Simulation summary

Ta4N5 in I4/m, Sn on Ta's site
functional: r2SCAN
partial charge on tin from Bader analysis: 2.25 e
Sn magnetic moment: 0 Bohr magnetons
trace of the relaxation volume tensor: 5.0 Å^3
d_min(Sn-N): 2.13 Å

monoclinic hafnium(IV) oxide, Nb_Hf–Ca_Hf center, charge -2, spin 1/2, about C1 symmetry, nucleus: O with 1 Nb at 2.03 Å and 2 Hf at 2.06 to 2.11 Å, 2.03 Å from the atom with the most spin
functional: PBEsol on HSE06 geometries
¹⁷O isotropic hyperfine coupling constant: 3.53 MHz
¹⁷O anisotropic HFCC A_aniso (A∥ = A_iso + 2A_aniso): -3.53 MHz
Voronoi spin population of the atom: 0.037 electrons

gas-phase reaction Hf(CH3O)(MeCp)2(CH3) + Si(NH2)4 → Hf(CH3O)(MeCp)(CH3)(NH2) + Si(NH2)3(cyclo[C(CH3)CHCHCHCH]), second reactant: a molecular model of an amino group; surface modeled: silicon nitride
functional: r²SCAN-D4//ωB97X-D3(BJ)
remark: not checked against measurements
molar reaction enthalpy ΔrH at T = 298 K: 129.8 kJ/mol

TaBr on Si-terminated TaSi₂(10-12) with 3.9 Cl atoms per nm² preadsorbed, simulation cell of 1.53 nm² in the surface plane
functional: rev-vdW-DF2
remark: the layer rearranges into a higher form than its reference, and a lower one may exist
d(Ta_ads–Si_surf), shortest: 2.53 Å
shortest Ta_ads–Ta_surf distance: 2.94 Å
intramolecular Ta–Br bond length of the adsorbed species: 2.44 Å

amorphous In-Ga-O with In:Ga = 2:1, Ga atom (bonded to 4 O; to 5 O without the defect; 3.38 Å from the defect) at an O vacancy (charge 0; the missing O was bonded to 1 In and 2 Ga; nearest metals In at 1.5 Å, Ga at 1.9 Å, In at 3.2 Å, Ga at 3.2 Å and Ga at 3.4 Å)
functional: LAK on r²SCAN geometries
remark: such values missed their lab check; a learned potential made the glass; includes a lasting rearrangement of the glass; the sign means little, as η is near 1
quadrupole interaction constant C_Q of the ⁷¹Ga nucleus: -19.1 MHz

Si₃N₄/Al₀.₂₅Ga₀.₇₅N stack with interfaces on the polar Al₀.₂₅Ga₀.₇₅N faces, N dangling bond (backed by three Ga) (charge -1; 1.0 Å into the Al0.25Ga0.75N from the interface at the N face (000-1) of Al0.25Ga0.75N; nearest its centre are N at 0.0 Å, Ga at 1.8 Å and Ga at 1.8 Å) in a stack
functional: PBEsol on HSE06 geometries
remark: atoms' shifts narrowly missed their lab check; one small model of the interface
defect-induced N 1s core-level binding energy shift (initial-state approximation, single atom at 3.1 Å from the defect centre, higher-valued of 2 groups there): -0.42 eV
defect-induced N 1s core-level binding energy shift (initial-state approximation, single atom at 3.2 Å from the defect centre, lower-valued of 2 groups there): -0.54 eV
initial-state ΔBE(N 1s) due to the defect (avg. of 4 atoms, higher ΔBE of 2 site types 3.2 Å from defect center): -0.44 eV
defect-induced initial-state N 1s core-level shift for one atom 3.3 Å from the defect center: -0.48 eV

amorphous GeO2, reaction Ge-O + HCl → Ge-Cl + H-O of one molecule with one Ge-O bond, at one 1.75 Å bond picked as typical, with the attacked Ge bonded to 4 O, and the leaving O to 2 Ge at an angle of 126° to the bond, at the transition state
functional: r²SCAN+rVV10
remark: a learned potential made the glass; the highest of 2 saddles
QTAIM charge of the attacked Ge center: 2.46 e
leaving O Bader charge: -1.23 e
AIM charge on the chlorine atom from the reactant molecule: -0.58 e
QTAIM charge of the transferred H atom: 0.59 e

4H-carborundum in P6₃mc, Ge_Si–C_Si center, 4H polytype, charge 0, on the Si site with 4 C at 1.89 to 1.90 Å and the Si site with 4 C at 1.88 to 1.89 Å, atom: Ge with 4 C at 1.94 to 2.00 Å, part of the defect
functional: r2SCAN
net Bader charge on Ge in the ground state: 1.46 e